Relaxed structures from a DFT study of SiH3Cl adsorbed on Si-terminated IrSi(011) (axes b < a < c) precovered with 5.1 F per nm²

They can include metastable forms and reference structures, such as a clean host or a free molecule. Learned potentials proposed many of the starting structures, and made any amorphous part.

A slab (ClF8H3Ir48Si49), relaxed in rev-vdW-DF2 with the first 48 atoms held:
109
Lattice="13.176 0 0 -5.5698 11.9409 0 0 0 25" pbc="T T F"
Si 6.923 2.416 6
Si -0.296 2.818 6
Si 2.237 5.401 6
Si 8.194 5.803 6
Si -2.449 8.386 6
Si 3.507 8.788 6
Si 6.04 11.371 6
Si -1.179 11.774 6
Ir 0.398 0.6 6.788
Ir 4.62 2.107 6.788
Ir 8.888 3.585 6.788
Ir -0.066 5.092 6.788
Ir 4.201 6.571 6.788
Ir 8.423 8.078 6.788
Ir -0.485 9.556 6.788
Ir 3.737 11.063 6.788
Ir 6.696 0.194 7.05
Ir 10.963 1.672 7.05
Ir 2.009 3.179 7.05
Ir 6.277 4.657 7.05
Ir -2.677 6.164 7.05
Ir 1.59 7.643 7.05
Ir 5.812 9.15 7.05
Ir -3.096 10.628 7.05
Si 2.703 0.961 7.837
Si 8.66 1.364 7.837
Si 11.193 3.947 7.837
Si 3.973 4.349 7.837
Si 6.506 6.932 7.837
Si -0.713 7.334 7.837
Si 1.82 9.917 7.837
Si 7.777 10.319 7.837
Si 12.434 0.724 8.916
Si 5.215 1.126 8.916
Si 7.747 3.709 8.916
Si 0.528 4.111 8.916
Si 3.061 6.694 8.916
Si 9.018 7.096 8.916
Si -1.625 9.68 8.916
Si 4.331 10.082 8.916
Ir 10.131 0.415 9.704
Ir 1.222 1.894 9.704
Ir 5.444 3.401 9.704
Ir 9.712 4.879 9.704
Ir 0.758 6.386 9.704
Ir 5.025 7.864 9.704
Ir -3.929 9.371 9.704
Ir 0.339 10.849 9.704
Ir 7.508 1.5 9.877
Ir -1.372 2.958 9.879
Ir 2.824 4.487 9.88
Ir 7.109 5.94 9.887
Ir -1.865 7.472 9.878
Ir 2.43 8.928 9.874
Ir 6.624 10.458 9.877
Ir -2.255 11.914 9.878
Si 3.501 2.272 10.697
Si 9.506 2.641 10.704
Si -1.174 5.252 10.695
Si 7.306 8.238 10.69
Si 0.136 8.612 10.702
Si 2.626 11.219 10.701
Si -4.557 11.601 10.7
Si 4.788 5.636 10.762
Si 0.139 2.093 11.929
Si 6.089 2.495 11.916
Si 8.618 5.069 11.925
Si 1.434 5.488 11.932
Si 3.928 8.039 11.933
Si -3.28 8.466 11.925
Si -0.754 11.043 11.924
Si 5.199 11.448 11.931
Ir 6.854 0.266 12.473
Ir 10.964 1.843 12.485
Ir 2.176 3.253 12.492
Ir 6.28 4.827 12.515
Ir -2.516 6.228 12.473
Ir 1.579 7.827 12.49
Ir 5.969 9.215 12.471
Ir -3.102 10.801 12.482
Ir 4.161 1.303 12.701
Ir 8.36 2.831 12.717
Ir -0.507 4.299 12.704
Ir 7.978 7.277 12.695
Ir -1.016 8.806 12.713
Ir 3.279 10.258 12.715
Ir 7.475 11.792 12.714
Ir 3.691 5.826 12.87
Si 9.052 0.613 13.581
Si 1.865 0.998 13.584
Si 4.402 3.567 13.589
Si 10.362 3.986 13.577
Si -0.322 6.589 13.57
Si 5.717 7 13.6
Si 8.168 9.571 13.575
Si 0.972 9.974 13.585
H 3.094 5.862 14.67
F 9.21 0.588 15.181
F 1.775 1.149 15.182
F 4.551 3.457 15.196
F 10.279 4.123 15.176
F -0.172 6.545 15.175
F 5.688 7.162 15.205
F 8.325 9.536 15.174
F 0.827 10.173 15.174
Si 2.947 5.948 16.227
H 1.782 5.09 16.55
Cl 2.569 7.919 16.612
H 4.219 5.53 16.85

A slab (ClF8H3Ir48Si49), relaxed in rev-vdW-DF2 with the first 48 atoms held:
109
Lattice="13.176 0 0 -5.5698 11.9409 0 0 0 25" pbc="T T F"
Si 6.923 2.416 6
Si -0.296 2.818 6
Si 2.237 5.401 6
Si 8.194 5.803 6
Si -2.449 8.386 6
Si 3.507 8.788 6
Si 6.04 11.371 6
Si -1.179 11.774 6
Ir 0.398 0.6 6.788
Ir 4.62 2.107 6.788
Ir 8.888 3.585 6.788
Ir -0.066 5.092 6.788
Ir 4.201 6.571 6.788
Ir 8.423 8.078 6.788
Ir -0.485 9.556 6.788
Ir 3.737 11.063 6.788
Ir 6.696 0.194 7.05
Ir 10.963 1.672 7.05
Ir 2.009 3.179 7.05
Ir 6.277 4.657 7.05
Ir -2.677 6.164 7.05
Ir 1.59 7.643 7.05
Ir 5.812 9.15 7.05
Ir -3.096 10.628 7.05
Si 2.703 0.961 7.837
Si 8.66 1.364 7.837
Si 11.193 3.947 7.837
Si 3.973 4.349 7.837
Si 6.506 6.932 7.837
Si -0.713 7.334 7.837
Si 1.82 9.917 7.837
Si 7.777 10.319 7.837
Si 12.434 0.724 8.916
Si 5.215 1.126 8.916
Si 7.747 3.709 8.916
Si 0.528 4.111 8.916
Si 3.061 6.694 8.916
Si 9.018 7.096 8.916
Si -1.625 9.68 8.916
Si 4.331 10.082 8.916
Ir 10.131 0.415 9.704
Ir 1.222 1.894 9.704
Ir 5.444 3.401 9.704
Ir 9.712 4.879 9.704
Ir 0.758 6.386 9.704
Ir 5.025 7.864 9.704
Ir -3.929 9.371 9.704
Ir 0.339 10.849 9.704
Ir 7.508 1.5 9.879
Ir -1.371 2.959 9.88
Ir 2.82 4.483 9.877
Ir 7.108 5.94 9.887
Ir -1.865 7.471 9.877
Ir 2.431 8.93 9.876
Ir 6.624 10.458 9.876
Ir -2.255 11.915 9.879
Si 3.501 2.272 10.701
Si 9.508 2.64 10.703
Si -1.171 5.249 10.7
Si 7.305 8.239 10.689
Si 0.135 8.612 10.695
Si 2.626 11.219 10.705
Si -4.558 11.601 10.701
Si 4.782 5.635 10.762
Si 0.143 2.1 11.933
Si 6.09 2.49 11.915
Si 8.619 5.066 11.922
Si 1.434 5.486 11.931
Si 3.931 8.046 11.932
Si -3.281 8.467 11.922
Si -0.757 11.047 11.92
Si 5.202 11.448 11.932
Ir 6.855 0.261 12.481
Ir 10.968 1.844 12.486
Ir 2.186 3.258 12.5
Ir 6.283 4.823 12.505
Ir -2.518 6.228 12.466
Ir 1.576 7.824 12.483
Ir 5.974 9.217 12.474
Ir -3.103 10.801 12.484
Ir 4.162 1.302 12.703
Ir 8.362 2.828 12.716
Ir -0.506 4.305 12.718
Ir 7.98 7.275 12.691
Ir -1.017 8.809 12.704
Ir 3.282 10.257 12.72
Ir 7.478 11.797 12.716
Ir 3.701 5.836 12.846
Si 9.055 0.613 13.582
Si 1.868 1 13.587
Si 4.416 3.568 13.596
Si 10.359 3.987 13.577
Si -0.335 6.595 13.58
Si 5.723 6.991 13.595
Si 8.169 9.571 13.574
Si 0.967 9.973 13.576
F 9.219 0.58 15.183
F 1.778 1.14 15.186
F 4.637 3.436 15.185
F 10.271 4.127 15.176
F -0.287 6.621 15.189
F 5.719 7.141 15.205
F 8.323 9.533 15.174
F 0.855 10.109 15.179
H 3.397 8.73 15.439
Cl 2.752 5.886 15.514
Si 3.007 7.748 16.488
H 1.685 8.056 17.081
H 4.065 7.552 17.505

A slab (ClF8H3Ir48Si49), relaxed in rev-vdW-DF2 with the first 48 atoms held:
109
Lattice="13.176 0 0 -5.5698 11.9409 0 0 0 25" pbc="T T F"
Si 6.923 2.416 6
Si -0.296 2.818 6
Si 2.237 5.401 6
Si 8.194 5.803 6
Si -2.449 8.386 6
Si 3.507 8.788 6
Si 6.04 11.371 6
Si -1.179 11.774 6
Ir 0.398 0.6 6.788
Ir 4.62 2.107 6.788
Ir 8.888 3.585 6.788
Ir -0.066 5.092 6.788
Ir 4.201 6.571 6.788
Ir 8.423 8.078 6.788
Ir -0.485 9.556 6.788
Ir 3.737 11.063 6.788
Ir 6.696 0.194 7.05
Ir 10.963 1.672 7.05
Ir 2.009 3.179 7.05
Ir 6.277 4.657 7.05
Ir -2.677 6.164 7.05
Ir 1.59 7.643 7.05
Ir 5.812 9.15 7.05
Ir -3.096 10.628 7.05
Si 2.703 0.961 7.837
Si 8.66 1.364 7.837
Si 11.193 3.947 7.837
Si 3.973 4.349 7.837
Si 6.506 6.932 7.837
Si -0.713 7.334 7.837
Si 1.82 9.917 7.837
Si 7.777 10.319 7.837
Si 12.434 0.724 8.916
Si 5.215 1.126 8.916
Si 7.747 3.709 8.916
Si 0.528 4.111 8.916
Si 3.061 6.694 8.916
Si 9.018 7.096 8.916
Si -1.625 9.68 8.916
Si 4.331 10.082 8.916
Ir 10.131 0.415 9.704
Ir 1.222 1.894 9.704
Ir 5.444 3.401 9.704
Ir 9.712 4.879 9.704
Ir 0.758 6.386 9.704
Ir 5.025 7.864 9.704
Ir -3.929 9.371 9.704
Ir 0.339 10.849 9.704
Ir 7.508 1.5 9.879
Ir -1.372 2.957 9.879
Ir 2.824 4.487 9.881
Ir 7.108 5.939 9.887
Ir -1.866 7.472 9.877
Ir 2.431 8.929 9.874
Ir 6.623 10.458 9.875
Ir -2.255 11.914 9.878
Si 3.501 2.271 10.699
Si 9.506 2.641 10.703
Si -1.173 5.25 10.693
Si 7.307 8.237 10.686
Si 0.135 8.613 10.697
Si 2.623 11.221 10.7
Si -4.557 11.601 10.7
Si 4.787 5.634 10.766
Si 0.139 2.091 11.929
Si 6.087 2.49 11.918
Si 8.613 5.065 11.923
Si 1.434 5.48 11.935
Si 3.926 8.033 11.931
Si -3.285 8.465 11.924
Si -0.755 11.042 11.926
Si 5.199 11.447 11.93
Ir 6.853 0.258 12.481
Ir 10.964 1.841 12.484
Ir 2.176 3.249 12.496
Ir 6.279 4.825 12.516
Ir -2.522 6.225 12.464
Ir 1.575 7.818 12.481
Ir 5.968 9.214 12.463
Ir -3.104 10.799 12.482
Ir 4.16 1.299 12.702
Ir 8.359 2.826 12.716
Ir -0.511 4.296 12.704
Ir 7.974 7.274 12.692
Ir -1.02 8.806 12.706
Ir 3.281 10.253 12.707
Ir 7.474 11.791 12.713
Ir 3.689 5.824 12.877
Si 9.052 0.607 13.58
Si 1.864 0.995 13.585
Si 4.405 3.564 13.596
Si 10.358 3.984 13.575
Si -0.333 6.59 13.557
Si 5.715 7 13.6
Si 8.164 9.569 13.572
Si 0.979 9.956 13.585
H 3.26 5.842 14.729
F 9.218 0.578 15.178
F 1.771 1.144 15.184
F 4.583 3.433 15.193
F 10.277 4.124 15.175
F -0.21 6.57 15.168
F 5.676 7.198 15.197
F 8.32 9.534 15.171
F 0.885 10.083 15.186
H 1.606 4.919 16.25
Si 2.646 5.971 16.17
H 2.174 7.372 16.267
Cl 4.118 5.62 17.535

A slab (ClF8H3Ir48Si49), relaxed in rev-vdW-DF2 with the first 48 atoms held:
109
Lattice="13.176 0 0 -5.5698 11.9409 0 0 0 25" pbc="T T F"
Si 6.923 2.416 6
Si -0.296 2.818 6
Si 2.237 5.401 6
Si 8.194 5.803 6
Si -2.449 8.386 6
Si 3.507 8.788 6
Si 6.04 11.371 6
Si -1.179 11.774 6
Ir 0.398 0.6 6.788
Ir 4.62 2.107 6.788
Ir 8.888 3.585 6.788
Ir -0.066 5.092 6.788
Ir 4.201 6.571 6.788
Ir 8.423 8.078 6.788
Ir -0.485 9.556 6.788
Ir 3.737 11.063 6.788
Ir 6.696 0.194 7.05
Ir 10.963 1.672 7.05
Ir 2.009 3.179 7.05
Ir 6.277 4.657 7.05
Ir -2.677 6.164 7.05
Ir 1.59 7.643 7.05
Ir 5.812 9.15 7.05
Ir -3.096 10.628 7.05
Si 2.703 0.961 7.837
Si 8.66 1.364 7.837
Si 11.193 3.947 7.837
Si 3.973 4.349 7.837
Si 6.506 6.932 7.837
Si -0.713 7.334 7.837
Si 1.82 9.917 7.837
Si 7.777 10.319 7.837
Si 12.434 0.724 8.916
Si 5.215 1.126 8.916
Si 7.747 3.709 8.916
Si 0.528 4.111 8.916
Si 3.061 6.694 8.916
Si 9.018 7.096 8.916
Si -1.625 9.68 8.916
Si 4.331 10.082 8.916
Ir 10.131 0.415 9.704
Ir 1.222 1.894 9.704
Ir 5.444 3.401 9.704
Ir 9.712 4.879 9.704
Ir 0.758 6.386 9.704
Ir 5.025 7.864 9.704
Ir -3.929 9.371 9.704
Ir 0.339 10.849 9.704
Ir 7.507 1.498 9.876
Ir 11.795 2.955 9.887
Ir 2.821 4.486 9.876
Ir 7.118 5.944 9.877
Ir -1.866 7.474 9.877
Ir 2.432 8.93 9.88
Ir 6.625 10.456 9.879
Ir -2.254 11.914 9.879
Si 3.516 2.264 10.697
Si -1.184 5.254 10.689
Si 4.822 5.627 10.699
Si 7.311 8.236 10.703
Si 0.13 8.616 10.703
Si 2.618 11.228 10.7
Si -4.552 11.596 10.704
Si 9.472 2.649 10.76
Si 0.128 2.084 11.922
Si 6.118 2.502 11.934
Si 8.619 5.064 11.934
Si 1.407 5.485 11.923
Si 3.935 8.061 11.926
Si -3.284 8.467 11.931
Si -0.741 11.055 11.931
Si 5.21 11.449 11.916
Ir 6.869 0.274 12.497
Ir 10.971 1.842 12.511
Ir 2.167 3.245 12.461
Ir 6.266 4.837 12.487
Ir -2.516 6.236 12.474
Ir 1.587 7.818 12.486
Ir 5.973 9.219 12.484
Ir -3.091 10.802 12.487
Ir 4.178 1.32 12.714
Ir -0.51 4.294 12.692
Ir 3.672 5.825 12.709
Ir 7.971 7.276 12.714
Ir -1.009 8.813 12.719
Ir 3.281 10.26 12.703
Ir 7.481 11.787 12.718
Ir 8.39 2.85 12.838
Si 9.093 0.588 13.582
Si 1.871 1.005 13.577
Si 4.345 3.609 13.582
Si 10.405 4.014 13.603
Si -0.318 6.588 13.575
Si 5.667 6.978 13.589
Si 8.174 9.57 13.583
Si 0.986 9.959 13.586
F 9.299 0.468 15.182
F 1.78 1.147 15.176
F 4.369 3.62 15.19
F 10.409 4.174 15.206
F -0.16 6.55 15.175
F 5.569 7.112 15.188
F 8.338 9.543 15.182
F 0.9 10.106 15.187
Cl 7.399 3.135 15.487
H 9.663 2.355 17.193
Si 8.187 2.314 17.275
H 7.638 0.944 17.403
H 7.661 3.22 18.326

A slab (ClF8H3Ir48Si49), relaxed in rev-vdW-DF2 with the first 48 atoms held:
109
Lattice="13.176 0 0 -5.5698 11.9409 0 0 0 25" pbc="T T F"
Si 6.923 2.416 6
Si -0.296 2.818 6
Si 2.237 5.401 6
Si 8.194 5.803 6
Si -2.449 8.386 6
Si 3.507 8.788 6
Si 6.04 11.371 6
Si -1.179 11.774 6
Ir 0.398 0.6 6.788
Ir 4.62 2.107 6.788
Ir 8.888 3.585 6.788
Ir -0.066 5.092 6.788
Ir 4.201 6.571 6.788
Ir 8.423 8.078 6.788
Ir -0.485 9.556 6.788
Ir 3.737 11.063 6.788
Ir 6.696 0.194 7.05
Ir 10.963 1.672 7.05
Ir 2.009 3.179 7.05
Ir 6.277 4.657 7.05
Ir -2.677 6.164 7.05
Ir 1.59 7.643 7.05
Ir 5.812 9.15 7.05
Ir -3.096 10.628 7.05
Si 2.703 0.961 7.837
Si 8.66 1.364 7.837
Si 11.193 3.947 7.837
Si 3.973 4.349 7.837
Si 6.506 6.932 7.837
Si -0.713 7.334 7.837
Si 1.82 9.917 7.837
Si 7.777 10.319 7.837
Si 12.434 0.724 8.916
Si 5.215 1.126 8.916
Si 7.747 3.709 8.916
Si 0.528 4.111 8.916
Si 3.061 6.694 8.916
Si 9.018 7.096 8.916
Si -1.625 9.68 8.916
Si 4.331 10.082 8.916
Ir 10.131 0.415 9.704
Ir 1.222 1.894 9.704
Ir 5.444 3.401 9.704
Ir 9.712 4.879 9.704
Ir 0.758 6.386 9.704
Ir 5.025 7.864 9.704
Ir -3.929 9.371 9.704
Ir 0.339 10.849 9.704
Ir 7.506 1.501 9.877
Ir -1.371 2.959 9.878
Ir 2.822 4.485 9.879
Ir 7.118 5.943 9.879
Ir -1.863 7.471 9.882
Ir 2.422 8.925 9.885
Ir 6.624 10.455 9.878
Ir -2.255 11.915 9.871
Si 3.507 2.265 10.7
Si 9.502 2.646 10.698
Si -1.186 5.256 10.703
Si 4.821 5.626 10.704
Si 7.317 8.234 10.7
Si 2.62 11.221 10.692
Si -4.552 11.6 10.692
Si 0.103 8.621 10.757
Si 0.131 2.09 11.926
Si 6.084 2.492 11.93
Si 8.631 5.081 11.931
Si 1.406 5.476 11.917
Si 3.932 8.054 11.924
Si -3.253 8.464 11.932
Si -0.757 11.021 11.929
Si 5.205 11.448 11.925
Ir 6.852 0.259 12.472
Ir 10.958 1.843 12.477
Ir 2.17 3.244 12.482
Ir 6.281 4.829 12.485
Ir -2.506 6.231 12.502
Ir 1.595 7.813 12.508
Ir 5.971 9.212 12.472
Ir -3.11 10.805 12.469
Ir 4.167 1.299 12.708
Ir 8.358 2.836 12.711
Ir -0.521 4.288 12.707
Ir 3.676 5.814 12.717
Ir 7.984 7.288 12.716
Ir 3.288 10.261 12.701
Ir 7.471 11.793 12.701
Ir -0.997 8.807 12.863
Si 9.051 0.617 13.574
Si 1.864 1 13.582
Si 4.369 3.595 13.581
Si 10.357 3.974 13.586
Si -0.27 6.553 13.592
Si 5.673 6.971 13.58
Si 8.163 9.584 13.565
Si 1.023 9.982 13.601
H -1.622 8.865 14.659
F 9.209 0.585 15.173
F 1.773 1.121 15.184
F 4.535 3.566 15.179
F 10.268 4.09 15.187
F -0.07 6.447 15.191
F 5.588 7.109 15.179
F 8.283 9.606 15.172
F 0.954 10.154 15.206
Si -1.897 8.794 16.199
Cl -3.171 7.214 16.453
H -2.545 10.085 16.537
H -0.613 8.547 16.886

A slab (ClF8H3Ir48Si49), relaxed in rev-vdW-DF2 with the first 48 atoms held:
109
Lattice="13.176 0 0 -5.5698 11.9409 0 0 0 25" pbc="T T F"
Si 6.923 2.416 6
Si -0.296 2.818 6
Si 2.237 5.401 6
Si 8.194 5.803 6
Si -2.449 8.386 6
Si 3.507 8.788 6
Si 6.04 11.371 6
Si -1.179 11.774 6
Ir 0.398 0.6 6.788
Ir 4.62 2.107 6.788
Ir 8.888 3.585 6.788
Ir -0.066 5.092 6.788
Ir 4.201 6.571 6.788
Ir 8.423 8.078 6.788
Ir -0.485 9.556 6.788
Ir 3.737 11.063 6.788
Ir 6.696 0.194 7.05
Ir 10.963 1.672 7.05
Ir 2.009 3.179 7.05
Ir 6.277 4.657 7.05
Ir -2.677 6.164 7.05
Ir 1.59 7.643 7.05
Ir 5.812 9.15 7.05
Ir -3.096 10.628 7.05
Si 2.703 0.961 7.837
Si 8.66 1.364 7.837
Si 11.193 3.947 7.837
Si 3.973 4.349 7.837
Si 6.506 6.932 7.837
Si -0.713 7.334 7.837
Si 1.82 9.917 7.837
Si 7.777 10.319 7.837
Si 12.434 0.724 8.916
Si 5.215 1.126 8.916
Si 7.747 3.709 8.916
Si 0.528 4.111 8.916
Si 3.061 6.694 8.916
Si 9.018 7.096 8.916
Si -1.625 9.68 8.916
Si 4.331 10.082 8.916
Ir 10.131 0.415 9.704
Ir 1.222 1.894 9.704
Ir 5.444 3.401 9.704
Ir 9.712 4.879 9.704
Ir 0.758 6.386 9.704
Ir 5.025 7.864 9.704
Ir -3.929 9.371 9.704
Ir 0.339 10.849 9.704
Ir 7.502 1.499 9.896
Ir -1.376 2.954 9.894
Ir 2.822 4.487 9.881
Ir 7.112 5.947 9.887
Ir -1.866 7.47 9.883
Ir 2.434 8.947 9.897
Ir 6.627 10.449 9.888
Ir -2.254 11.915 9.884
Si 3.508 2.271 10.698
Si 9.511 2.631 10.73
Si -1.182 5.248 10.694
Si 4.797 5.634 10.732
Si 7.32 8.23 10.708
Si 0.129 8.619 10.707
Si 2.631 11.233 10.742
Si -4.552 11.599 10.708
Si 5.224 11.434 11.848
Si 0.113 2.084 11.924
Si 6.136 2.481 11.935
Si 8.601 5.053 11.913
Si 1.405 5.498 11.919
Si 3.895 8.107 11.9
Si -3.283 8.46 11.926
Si -0.761 11.058 11.91
Ir 6.794 0.205 12.474
Ir 2.156 3.261 12.476
Ir 6.251 4.835 12.515
Ir -2.525 6.216 12.481
Ir 1.575 7.846 12.502
Ir 5.973 9.213 12.494
Ir -3.097 10.8 12.497
Ir 10.943 1.809 12.569
Ir 4.158 1.33 12.715
Ir 8.425 2.894 12.732
Ir -0.52 4.295 12.709
Ir 7.987 7.275 12.736
Ir -1.018 8.816 12.725
Ir 7.478 11.78 12.721
Ir 3.657 5.847 12.793
Ir 3.302 10.337 12.794
Si 5.673 7.004 13.444
Si 1.861 1.009 13.581
Si 4.379 3.583 13.579
Si 10.389 3.979 13.641
Si -0.324 6.589 13.576
Si 8.193 9.574 13.592
Si 0.973 9.969 13.617
Si 9.633 0.369 14.035
H 3.003 5.814 14.83
F 8.488 1.091 14.947
F 1.761 1.162 15.18
F 4.511 3.575 15.194
F 10.319 4.148 15.24
F -0.085 6.54 15.179
F 8.313 9.523 15.199
F 0.862 10.073 15.224
F 5.021 11.72 15.2
Cl 5.359 7.144 15.932
H 2.582 8.013 15.926
Si 3.261 6.703 16.029
H 3.099 5.995 17.322
